Rh2Y (Fd-3m, No. 227) was studied in DFT (LDA), where its average DOS within approximately ±0.4 eV of the Fermi level equals 0.694 states/eV per atom.
Within r²SCAN+D3(BJ), Sb substituting for Sn (Sb(Sn)) in Sn2GeSe6 (P-3m1, No. 164) (sublattice concentration 1/8) is found to have an average DOS within approximately ±0.4 eV of the Fermi level of 0.129 states/eV per atom.
Within DFT-PBE, Sr substituting for Cs in CsOs2O6 (I41/amd) (1 in 4) is found to have an average DOS within approximately ±0.4 eV of the Fermi level of 0.575 states/eV per atom.
P substituting for Ge (P(Ge)) (site 1 of 2) in SnSi4C3Ge2 (R3m, No. 160) (sublattice concentration 1/8) was studied in GFN1-xTB (tight binding), where its average DOS within approximately ±0.4 eV of the Fermi level equals 0.104 states/eV per atom.
AlFe3H (Pm-3m, No. 221) was studied in DFT-PBE, where its average DOS within approximately ±0.4 eV of the Fermi level equals 0.726 states/eV per atom, its spin polarization near the Fermi level equals -66.76 % and its largest local magnetic moment (spin contribution) equals 2.087 μ_B.
Within DFT (LDA), S substituting for Te (S(Te)) in ZrHfSe2Te2 (P2/m, No. 10) (sublattice concentration 1/8) is found to have an average DOS within approximately ±0.4 eV of the Fermi level of 0.209 states/eV per atom.
BaCaLiMgZn2 (Pm) was studied in WC, where its average DOS within approximately ±0.4 eV of the Fermi level equals 0.667 states/eV per atom.
Within DFT-r2SCAN, Hf substituting for Zr (Hf(Zr)) (next to 5 C and 1 N) in Zr2CN (P4/mmm, No. 123) (dopant: Hf, 16.7%) is found to have an average DOS within approximately ±0.4 eV of the Fermi level of 0.239 states/eV per atom.
Pt3Cu2Ca (Cmmm, No. 65) was studied in DFT-r2SCAN, where its average DOS within approximately ±0.4 eV of the Fermi level equals 0.557 states/eV per atom and its mixing energy relative to CaCu5 and CaPt5 in the P6/mmm structure equals -107.3 meV atom⁻¹.
Within DFT-r2SCAN, bcc cobalt is found to have an average DOS within approximately ±0.4 eV of the Fermi level of 0.988 states/eV per atom, a spin polarization near the Fermi level of -73.81 %, a Voigt–Reuss–Hill shear modulus of 104.4 GPa, a polycrystalline Young's modulus (Hill) of 267.9 GPa, a c11 of 282.2 GPa and a c12 of 168.1 GPa. When Co (P63/mmc) is measured, the shear modulus is 74.82 GPa (polycrystal, 298 K). When Co (hcp, P63/mmc) is measured, the Young's modulus is 207 GPa (average).
Zn substituting for Ga (Zn(Ga)) in Ga4Mn (R-3m, No. 166) (sublattice concentration 1/24) was studied in DFT-PBEsol, where its average DOS within approximately ±0.4 eV of the Fermi level equals 0.347 states/eV per atom, its net spin magnetization integrated over the cell equals 0.000 μ_B and its largest local magnetic moment (spin contribution) equals 0.946 μ_B.
NbHfCN (P4/mmm, No. 123) was studied in DFT-r2SCAN, where its average DOS within approximately ±0.4 eV of the Fermi level equals 0.342 states/eV per atom.
Within LAK, As substituting for Si (As(Si)) (next to 2 Nb, 6 Si and 4 Ta) in TaNbSi2 (Pmm2, No. 25) (dopant: As, 25%) is found to have an average DOS within approximately ±0.4 eV of the Fermi level of 0.462 states/eV per atom.
AgCsF3 perovskite was studied in SCAN, where its average DOS within approximately ±0.4 eV of the Fermi level equals 0.239 states/eV per atom.
Within DFT-PBE, TiMoSi4 (F222) is found to have an average DOS within approximately ±0.4 eV of the Fermi level of 0.376 states/eV per atom.
Within DFT-PBE, Hf substituting for Ta (Hf(Ta)) (next to 8 Ta) in WTa2 (P4/mmm, No. 123) (sublattice concentration 1/16) is found to have an average DOS within approximately ±0.4 eV of the Fermi level of 0.946 states/eV per atom.
Within DFT-PBEsol, neutral Li at an interstitial site (Li(i)) in ZnCuS2 (P3m1, No. 156) (+2% biaxial strain in the (0001) plane, 36-atom supercell) is found to have an average DOS within approximately ±0.4 eV of the Fermi level of 0.453 states/eV per atom.
TaMoS3Se (P3m1) was studied in DFT (LDA), where its average DOS within approximately ±0.4 eV of the Fermi level equals 0.355 states/eV per atom.
Within SCAN, neutral H at an interstitial site (H(i)) in Si7C (P-43m, No. 215) (simulation box of 32 atoms) (remark: doubtful) is found to have an average DOS within approximately ±0.4 eV of the Fermi level of 0.138 states/eV per atom.
Hf substituting for Ti (Hf(Ti)) in C54-titanium disilicide (sublattice concentration 1/12) was studied in DFT (LDA), where its average DOS within approximately ±0.4 eV of the Fermi level equals 0.364 states/eV per atom.
Within DFT-PBEsol, a neutral Sn-on-Ag antisite defect (Sn(Ag)) in Heusler SnAg2Li (simulation box of 32 atoms) is found to have an average DOS within approximately ±0.4 eV of the Fermi level of 0.231 states/eV per atom.
Cu5Au2Pd (P4/mmm, No. 123) was studied in DFT (LDA), where its average DOS within approximately ±0.4 eV of the Fermi level equals 0.277 states/eV per atom.
A neutral Co-site vacancy (V(Co)) in Heusler FeCo2Si (simulation box of 32 atoms) was studied in DFT-PBEsol (remark: doubtful), where its average DOS within approximately ±0.4 eV of the Fermi level equals 0.736 states/eV per atom and its spin polarization near the Fermi level equals -45.07 %.
A neutral N-site vacancy (V(N)) in MoNbCN (P3m1, No. 156) (simulation box of 36 atoms) was studied in DFT-PBE, where its average DOS within approximately ±0.4 eV of the Fermi level equals 0.402 states/eV per atom.